Calculated properties

crystal	space group	functional	remark	net moment [μB per atom]
V<sub>2</sub>P<sub>3</sub>O<sub>10</sub>	P2<sub>1</sub>/m	r²SCAN+U	-	0.00
laitakarite (Bi<sub>4</sub>Se<sub>3</sub>)	R-3m	r²SCAN+rVV10	-	0.00
C<sub>2</sub>ONSF	Pca2<sub>1</sub>	r²SCAN+rVV10	-	0.00
Ti<sub>6</sub>GaSi	P-6m2	r²SCAN	-	0.00
KCu<sub>2</sub>Ga<sub>3</sub>	Cmcm	r²SCAN	-	0.00
Y<sub>4</sub>HgSe<sub>2</sub>	Cmcm	r²SCAN+rVV10	-	0.00
Mg<sub>3</sub>CdZn<sub>12</sub>Te<sub>16</sub>	I-4m2	HSEsol	-	0.00
Sc2GaTe	Cmcm	GGA-PBEsol	-	0.00
WCl2	Cmce	r²SCAN	-	0.00
Rb<sub>2</sub>Y<sub>2</sub>B<sub>2</sub>TeO<sub>10</sub>	P2<sub>1</sub>/c	r²SCAN	-	0.00
Mg<sub>36</sub>TcIr<sub>17</sub>	P4/mmm	GGA-PBEsol	-	0.00
YWN<sub>2</sub>	P-1	r²SCAN+rVV10	-	0.00
HfIn<sub>31</sub>Sb<sub>32</sub>	P-43m	r²SCAN+rVV10	the magnetic order is undecided	0.01
Nd<sub>2</sub>NCl<sub>2</sub>F	Ibam	r²SCAN	4f moments left out	0.00
Li2WO3(TeO3)	P21/c	r²SCAN+rVV10	-	0.00
ErCo3Ni2	P6/mmm	r²SCAN	4f moments left out	0.96